Calculated properties

crystal & space group & case & functional & remark & result & measured \\
\hline
Ta2Ni3Zn & P63/mmc & (10-10) surface, 12.6 Å film & PBEsol & - & density of states N(E) averaged over approximately EF ± 0.2 eV 1.091 states/eV per atom & - \\
Sc6ZnAl5 & Cmmm & (010) facet, film 7.1 angstroms in thickness & r2SCAN & - & mean NN distance 2.902 Å; separation of the film's two opposite outermost atomic planes 4.958 Å; minimum atomic pair distance r_min 2.881 Å & - \\
Nb3WSeTe7 & Cm & neutral Te vacancy (site 3 of 7), 36-atom cell, μi = μi(pure element) & MACE-MPA-0 (machine-learned potential) & doubtful: it includes the strain energy of another functional's geometry & defect formation energy 1.9 eV & - \\
CaFe2Si2 & I4/mmm & (101) facet, film 3.6 angstroms in thickness & LDA & - & net magnetic moment μ 0.7 μB/atom & - \\
ordered In0.75Ga0.25N & P-4m2 & neutral N self-interstitial, periodic cell with 32 atoms & HISS & - & computed energy gap between occupied and unoccupied states 0.648 eV; net μ_spin per cell 1 μB; largest local magnetic moment (spin contribution) 0.266 μB & - \\
Ba3Sr2In4 & P-3m1 & Na substituting for Sr, 1 in 8 & r²SCAN+SOC & doubtful: it includes the strain energy of another functional's geometry & substitution energy 0.8 eV & - \\
Sc2FeAg & P4/mmm & neutral Ag on the Sc site, periodic cell with 32 atoms & HSE06 & - & density of states N(E) averaged over approximately EF ± 0.4 eV 0.373 states/eV per atom & - \\
La3YLu4O12 & Pm & - & WC & - & computed bandgap 4.3 eV & - \\
CaMn7O12 & Im-3 & neutral Mn vacancy (6-fold site), 40-atom cell, μi = μi(pure element) & r2SCAN & not the ground state; doubtful & defect formation energy 4.6 eV & - \\
UMo6S8 & R-3 & - & PBEsol & - & a 8.873 Å; lattice constant c 11.32 Å & a = 9.05, c = 11.32 Å (rhombohedral, hexagonal axes) \\
ordered Ta0.625Nb0.375 & P4/mmm & (110) facet, film 7.0 angstroms in thickness & HSE06 & doubtful: it includes the strain energy of another functional's geometry & surface energy per unit area 2.5 J/m² & - \\
Fe4Ni5 & Immm & (010) facet, film 4.4 angstroms in thickness & MACE-MPA-0 (machine-learned potential) & doubtful: a label or description may not fit the structure that was computed & surface energy per unit area 2.5 J/m² & - \\